Computed values

- YHfGe (space group P4/nmm, No. 129): HSE06 computed band gap Eg 0.00 eV